formula & case & functional & remark & principal ¹⁷⁷Hf hyperfine value (smallest in size) [MHz] & principal ¹⁷⁷Hf hyperfine value (middle in size) [MHz] & principal ¹⁷⁷Hf hyperfine value (largest in size) [MHz] \\
\hline
monoclinic hafnia & La_{Hf}, charge +2, spin 3/2, about C1 symmetry, nucleus: Hf with 7 O at 2.00 to 2.31 Å, 6.61 Å from the atom with the most spin & HSE06 hybrid DFT & a lower, rearranged state exists; the isotropic part lacks core polarization & -7.21 & -8.03 & -8.76 \\